Task: estimate the PET-OMAD-S (machine-learned potential) result for Sr substituting for La in La2Pt3GaSi4 [C222] (1 in 6).
Answer: substitutional energy 0.99 eV